PBE predicts that Li2PbO3 [C2/c, #15] has a formation energy per atom of -1.44 eV atom⁻¹. MACE-MPA-0 (machine-learned potential) predicts that ellisite (Tl3AsS3) [R3m] has a formation energy per atom of -0.32 eV atom⁻¹. PBE gives CdZn4S4Se [R3m, #160] (remark: doubtful: it includes the strain energy of another functional's geometry) a formation energy per atom of -0.76 eV atom⁻¹. PBE+D3(BJ) predicts that PtSeTe [P3m1] has a formation energy per atom of -0.38 eV atom⁻¹. PBEsol gives HfSnO4 [P21/m, #11] a formation energy per atom of -2.64 eV atom⁻¹. MACE-MPA-0 (machine-learned potential) gives ordered Li3Sb0.5As0.5 [Amm2, #38] a formation energy per atom of -0.66 eV atom⁻¹. PBE gives ordered PtGe0.5Si0.5 [Pmma, #51] a formation energy per atom of -0.47 eV atom⁻¹. MACE-MPA-0 (machine-learned potential) gives Cu2TeSe [P3m1] a formation energy per atom of -0.09 eV atom⁻¹. r²SCAN predicts that AuHO2 [Pmn21] (remark: doubtful: it includes the strain energy of another functional's geometry) has a formation energy per atom of -0.29 eV atom⁻¹. PBE predicts that ordered Zr0.25Ti0.75N [C2/m, #12] (remark: doubtful: it includes the strain energy of another functional's geometry) has a formation energy per atom of -1.77 eV atom⁻¹. PET-MAD-S 1.6+D3(BJ) (machine-learned potential) gives Au2BrCl [I-4m2] a formation energy per atom of -0.27 eV atom⁻¹. PBEsol gives a 2D form of Nb3SnSe2S6 a formation energy per atom of -0.78 eV atom⁻¹. r²SCAN gives Ti3C2F [P-4m2, #115] a formation energy per atom of -1.04 eV atom⁻¹. PET-MAD-S 1.6 (machine-learned potential) gives MoReS2Te2 [Imm2, #44] a formation energy per atom of -0.58 eV atom⁻¹. PET-OMat-S (machine-learned potential) predicts that a sheet of CuClBr [Cm] (1 layer) (remark: doubtful: it includes the strain energy of another functional's geometry) has a formation energy per atom of -0.56 eV atom⁻¹. SCAN predicts that HfTi5Cr2N8 [I4/mmm, #139] (remark: not the ground state; doubtful: it includes the strain energy of another functional's geometry) has a formation energy per atom of -1.59 eV atom⁻¹.